Simulation summary

Within r²SCAN, tetragonal Ti5TaZn4 in P4/mmm is found to have a volume of 15.9 Å³ per atom.
monoclinic NaYZrS4 in P2/m was studied in r²SCAN, where its volume equals 24.2 Å³ per atom.